DFT results

Q: What does DFT (PBEsol) give for brownmillerite Sr2In2O5 ((100) plane strained biaxially by +1.6%, remaining dimensions unchanged)?
A: The calculated band gap is 0.95 eV.

Task: estimate the DFT-LDA result for Mg2MnSe3 [Imm2] (magnetic ordering: 120° spiral).
Answer: calculated band gap 1.66 eV